Calculated properties

ωB97M-V//r2SCAN+rVV10 predicts that the reaction C5H15N2Si* + H* → CH4 + C4H12N2Si* at a full inhibitor layer of tris(dimethylamino)(methyl)silane (bound by SiMe(NMe2)3 + H* → SiC5H15N2* + C2H7N; 1.4 per nm²) on non-crystalline SiO2 with 4.1 surface OH groups per square nanometer (1.45 nm² cell) (remark: r2SCAN+rVV10 missed its lab check on layers' densities and losses; one patch of a glass that a learned potential made; the saddle may be that of another motion; the slab has a lower form) has an activation energy of 2.72 eV.